Computed values

amorphous Ga-Zn mixed oxide with a molar Ga-to-Zn ratio of 2:1, O atom (neighbours Ga at 1.86 Å (which has 4 O), Ga at 1.87 Å (4 O), Zn at 1.98 Å (4 O); 2.4 Å from the defect) at an O vacancy (charge +2; the missing O was bonded to 2 Ga and 1 Zn; nearest metals Zn at 1.7 Å, Ga at 2.2 Å, Ga at 2.6 Å, Ga at 3.1 Å and Zn at 3.1 Å) by LAK ΔSCF on r²SCAN geometries (remark: not checked against measurements; a learned potential made the glass; includes a lasting rearrangement of the glass; without the cell's charged background, about 0.2 eV higher per unit of positive charge) => O 1s XPS binding energy shift vs. the mean over O atoms in the defect-free film 0.61 eV
amorphous InGa₃Zn₂O₈ with an amorphous HfO₂ overlayer, O atom (bonded to 1 H at 0.96 Å, 1 Ga at 1.86 Å and 1 Zn at 2.02 Å; bonded to the added H; 0.4 Å into the amorphous InGa3Zn2O8 from the interface) at Si on Ga's site with added H (charge +2; 1.8 Å into the amorphous InGa3Zn2O8 from the interface) in a stack by PBEsol ΔSCF on HSE06 geometries (remark: atoms' shifts narrowly missed their lab check; one small model of the interface; includes a wider rearrangement of the stack) => defect-induced shift in the O 1s binding energy of the same atom 2.53 eV, initial-state contribution to the O 1s core-level shift relative to the same atom without the defect 1.77 eV, contribution of final-state screening to the oxygen 1s XPS shift compared with the same atom without the defect 0.76 eV
amorphous In-Ga-Zn oxide (In:Ga:Zn = 2:3:1), O atom (neighbours Ga at 1.83 Å (which has 4 O), Ga at 1.85 Å (4 O), In at 2.27 Å (6 O); H at 2.21 Å; 2.22 Å from the defect) at interstitial H (charge -1; as H on metal; nearest metals Ga at 1.5 Å, Ga at 2.5 Å, Ga at 2.7 Å, In at 2.9 Å and In at 3.2 Å) by r²SCAN ΔSCF (remark: not checked against measurements; a learned potential made the glass; usually not the lowest form at this charge; without the cell's charged background, about 0.2 eV higher per unit of positive charge) => O 1s XPS binding energy shift vs. the mean over O atoms in the defect-free film -0.09 eV
amorphous Al₂O₃ with an amorphous ZrO₂ overlayer, O atom (bonded to 4 Zr at 2.08 to 2.40 Å; 2.6 Å from the defect's centre; 6.0 Å into the amorphous ZrO2 from the interface) at an O vacancy (charge +2; 5.7 Å into the amorphous ZrO2 from the interface) in a stack by PBEsol ΔSCF on HSE06 geometries (remark: atoms' shifts narrowly missed their lab check; one small model of the interface; includes a wider rearrangement of the stack) => O 1s core-level shift with respect to the mean binding energy in the interior of a-ZrO₂ without the defect 0.29 eV, O 1s core-level shift in the initial-state approximation, relative to the average for atoms inside the amorphous ZrO₂ in the absence of the defect 0.37 eV, final-state shift ΔEFS(O 1s) vs. the mean line inside a-ZrO₂ without the defect -0.08 eV
amorphous In-Zn mixed oxide with a molar In-to-Zn ratio of 1:1, random atom, defect-free by r²SCAN ΔSCF (remark: not checked against measurements; a learned potential made the glass) => avg. ΔBE(O 1s) (56 sites, vs. mean O BE of the defect-free film) -0.01 eV, O 1s binding energy minus its mean over O atoms in the defect-free film, lowest of 56 sites -0.44 eV, shift in O 1s core-electron binding energy (ΔCEBE) from the O average of the film without defects, maximum of 56 sites 0.49 eV, site-to-site variation (1σ) in the O 1s core-level shift across 56 sites 0.26 eV, O 1s core-level binding energy shift relative to the O average in the defect-free film, averaged over the 3 sites bonded to 2 In and 1 Zn -0.23 eV, O 1s core-level binding energy shift relative to the O average in the defect-free film, averaged over the 20 sites bonded to 2 In and 2 Zn 0.12 eV
OH-terminated α-cristobalite SiO₂(101) bearing 4.9 single Si–OH groups per square nanometer, O atom (in C5H5MgO3; bonded to 2 O) of the adsorbed product of the step O-Mg(C5H5)* + O3 → O-Mg(C5H5O3)* (earlier: MgCp2 binds at O-H and loses Cp as CpH), θ = 0.61 nm⁻² by PBEsol ΔSCF on r²SCAN+rVV10 geometries (remark: not checked against measurements; the product may have lower forms; less sure, as electrons probably drifted into a level that the hole pulls down) => ΔBE(O 1s) relative to the O atom bonded to 2 O atoms in O₃(g) -7.86 eV
amorphous SiO₂ with an orthorhombic Hf₀.₅Zr₀.₅O₂(100) overlayer, O atom (bonded to 2 Si at 1.69 to 1.73 Å, 1 Zr at 2.47 Å and 1 Hf at 2.82 Å; 2.5 Å from the defect's centre; 0.3 Å into the amorphous SiO2 from the interface) at an O vacancy (charge +2; 0.4 Å into the orthorhombic Hf0.5Zr0.5O2 from the interface) in a stack by HSE06 ΔSCF (remark: atoms' shifts narrowly missed their lab check; one small model of the interface; the alloy is an ordered stand-in; includes this model's interface dipole) => ΔBE O 1s vs. the mean reference line in pristine orthorhombic Hf₀.₅Zr₀.₅O₂ 2.93 eV
HfO₂/SiO₂ (IL)/Si(001), O atom (bonded to 2 Si at 1.64 to 1.68 Å with an angle of 140°; 5.8 Å from the defect's centre; 0.1 Å into the Si from the Si/SiO2 interface at the channel's upper face) at interstitial H (charge -1; 1.4 Å into the amorphous SiO2 from the Si/SiO2 interface at the channel's upper face) in a stack by PBEsol ΔSCF on HSE06 geometries (remark: atoms' shifts narrowly missed their lab check; one small model of the interface; includes this model's interface dipole) => O 1s core-level shift relative to the mean binding energy inside the defect-free amorphous SiO₂ on the channel's upper face -1.29 eV, initial-state contribution to the O 1s core-level shift, referenced to the mean line in the defect-free amorphous SiO₂ on the channel's upper face -0.22 eV, final-state (screening) part of the O 1s shift relative to the mean line inside the amorphous SiO₂ on the channel's upper face without the defect -1.07 eV
non-crystalline Al₂O₃ on the (2̄01) plane of beta-phase Ga₂O₃, O atom (bonded to 3 Al at 1.74 to 1.99 Å; 2.0 Å from the defect's centre; 4.1 Å into the amorphous Al2O3 from the interface) at an O vacancy (charge +2; 2.6 Å into the amorphous Al2O3 from the interface) in a stack by r²SCAN ΔSCF on HSE06 geometries (remark: atoms' shifts narrowly missed their lab check; one small model of the interface; the glass has partly ordered; includes a wider rearrangement of the stack) => defect-induced shift in the O 1s binding energy of the same atom 1.49 eV
fluorinated (1̄11) face of monoclinic-phase HfO₂ carrying 18.3 fluorine atoms per square nanometer, O atom (bonded to H and O, and to Hf of the surface; donating an H bond to F) of intact adsorbed H2O2, θ = 0.76 nm⁻² by PBEsol ΔSCF on r²SCAN+rVV10 geometries (remark: not checked against measurements; the surface is metastable, as it has a lower form; a bond of the surface opens; less sure, as electrons probably drifted into a level that the hole pulls down) => O 1s core-level shift with respect to O bound to H and another O in gaseous H₂O₂ 0.49 eV
amorphous InGa₃Zn₂O₈ with an amorphous Al₂O₃ overlayer, O atom (bonded to 2 Al at 1.76 to 1.78 Å and 1 Ga at 1.85 Å; 2.0 Å from the defect's centre; 0.5 Å into the amorphous Al2O3 from the interface) at an O vacancy (charge +2; 1.9 Å into the amorphous Al2O3 from the interface) in a stack by r²SCAN ΔSCF on HSE06 geometries (remark: atoms' shifts narrowly missed their lab check; one small model of the interface) => O 1s core-level shift with respect to the mean binding energy in the interior of a-Al₂O₃ without the defect 0.70 eV
monoclinic HfO₂(001) film on an amorphous SiO₂ substrate, O atom (bonded to 2 Si at 1.58 to 1.70 Å with an angle of 133°; 3.1 Å from the defect's centre; 2.8 Å into the amorphous SiO2 from the interface) at an O vacancy with added 2 F (charge -2; 0.2 Å into the amorphous SiO2 from the interface) in a stack by r²SCAN ΔSCF on HSE06 geometries (remark: atoms' shifts narrowly missed their lab check; one small model of the interface; atoms move off their sites) => defect-induced shift in the O 1s binding energy of the same atom -2.71 eV
amorphous Ga-Zn mixed oxide with a molar Ga-to-Zn ratio of 1:1, O atom (of a hydroxyl; neighbours Ga at 1.87 Å (which has 4 O), Zn at 2.00 Å (4 O); H at 0.966 Å; 0.97 Å from the defect) at interstitial H (charge +1; as a hydroxyl; nearest metals Ga at 2.4 Å, Zn at 2.6 Å, Ga at 3.2 Å, Zn at 3.4 Å and Zn at 3.6 Å) by HSE06 ΔSCF on r²SCAN geometries (remark: a learned potential made the glass; includes a lasting rearrangement of the glass; without the cell's charged background, about 0.2 eV higher per unit of positive charge) => O 1s XPS binding energy shift vs. the mean over O atoms in the defect-free film 1.62 eV
amorphous Al₂O₃ with an orthorhombic HfO₂(100) overlayer, O atom (bonded to 4 Al at 1.78 to 2.03 Å; 1.5 Å into the amorphous Al2O3 from the interface) in a stack by r²SCAN ΔSCF on HSE06 geometries (remark: atoms' shifts narrowly missed their lab check; one small model of the interface) => O 1s CLS vs. mean BE inside a-Al₂O₃ -0.31 eV
a-InGaZnO (In:Ga:Zn = 2:1:3), O atom (neighbours Zn at 1.98 Å (which has 4 O), Ga at 2.05 Å (4 O), In at 2.12 Å (6 O), Zn at 2.13 Å (5 O); 2.41 Å from the defect) at interstitial H (charge -1; as H on metal; nearest metals Ga at 1.6 Å, In at 1.9 Å, Zn at 2.7 Å, Zn at 3.0 Å and Ga at 3.2 Å) by HSE06 ΔSCF on r²SCAN geometries (remark: not checked against measurements; a learned potential made the glass; usually not the lowest form at this charge; without the cell's charged background, about 0.2 eV higher per unit of positive charge) => O 1s XPS binding energy shift vs. the mean over O atoms in the defect-free film -0.82 eV
amorphous In-Ga-Zn oxide (In:Ga:Zn = 5:1:6), O atom (of a hydroxyl; neighbours In at 2.19 Å (which has 5 O), In at 2.19 Å (6 O), In at 2.25 Å (5 O); H at 0.969 Å; 0.97 Å from the defect) at interstitial H (charge +1; as a hydroxyl; nearest metals In at 2.5 Å, In at 2.6 Å, In at 2.7 Å, Ga at 2.7 Å and Zn at 3.0 Å) by r²SCAN ΔSCF (remark: a learned potential made the glass; without the cell's charged background, about 0.2 eV higher per unit of positive charge) => O 1s XPS binding energy shift vs. the mean over O atoms in the defect-free film 2.09 eV